{"compound": "monoclinic Sc4GeAsS2", "space_group": "P2/m, monoclinic", "method": "DFT-r2SCAN", "shear modulus [GPa]": 62.9, "Young's modulus [GPa]": 153, "Poisson ratio": 0.22, "density [g/cm³]": 4.20, "hydrostatic bulk modulus [GPa]": 91.4, "universal anisotropy index": 0.29}
{"compound": "orthorhombic FeSeS", "space_group": "Pmn2_1, orthorhombic", "method": "DFT-r2SCAN", "shear modulus [GPa]": 116, "Young's modulus [GPa]": 271, "Poisson ratio": 0.17, "density [g/cm³]": 6.18, "hydrostatic bulk modulus [GPa]": 138, "universal anisotropy index": 0.21}